DFT results

- PtGe in contact with CdZnTe2 (001): r2SCAN with HSE06 band edges (remark: this method failed a lab check: a barrier's change between two contacts on one III–V crystal; this method failed a lab check: a barrier's change between two nitrides or other such compounds on Si or Ge) electron barrier 0.78 eV, hole barrier 0.69 eV
- GdSi2 in contact with Ge (111): r2SCAN with HSE06 band edges (remark: 4f levels left out) electron barrier 0.44 eV, hole barrier 0.22 eV
- cubic NbN (100) contact on B4C (010): r2SCAN+rVV10 with HSE06 band edges (remark: this method failed a lab check: a barrier's change between two metals on one substrate) electron barrier 2.31 eV, hole barrier 1.47 eV
- B_Si at the ZrSi2(010)/Si(001) interface, 1.69×10¹⁴ cm⁻²: HSE06 (remark: a lone dopant may differ; an idealized interface; the same calculation in r2SCAN failed its lab check) electron barrier 0.73 eV, hole barrier 0.42 eV
- CaSi in contact with H-terminated diamond (100): r2SCAN with HSE06 band edges (remark: this method failed its lab check) electron barrier 2.64 eV, hole barrier 2.65 eV
- LaTe in contact with AlN (10-10): r2SCAN with HSE06 band edges (remark: this method failed its lab check) electron barrier 2.08 eV, hole barrier 3.53 eV
- ZrB2 on Ge(111): r2SCAN with HSE06 band edges (remark: this method failed its lab check) electron barrier 0.60 eV, hole barrier 0.06 eV
- Nb (110) contact on ZnGeAs2 (110): r2SCAN+rVV10 with HSE06 band edges (remark: this method failed a lab check: a barrier's change between two metals on one substrate) electron barrier 0.53 eV, hole barrier 0.49 eV
- MoP (10-10) contact on BAs (110): r2SCAN+rVV10 with HSE06 band edges (remark: this method failed a lab check: a barrier's change between two metals on one substrate) electron barrier 1.41 eV, hole barrier 0.35 eV
- Zr5Si3 (0001) contact on Ge (111): r2SCAN+rVV10 with HSE06 band edges (remark: this method failed a lab check: a barrier's change between two metals on one substrate) electron barrier 0.37 eV, hole barrier 0.30 eV
- TaN (110)/single-layer ZrS3 junction: r2SCAN+rVV10 with HSE06 band edges (remark: the sheet didn't stay whole; this method failed a lab check: a barrier's change between two contacts, against spectra) electron barrier -0.426 eV, hole barrier 2.45 eV
- single-layer MoTe2/a-Zr0.8Hf0.2O2 interface: r2SCAN with hybrid band edges (remark: a learned potential made the glass; this method failed its lab check) electron barrier 1.319 eV, hole barrier 2.832 eV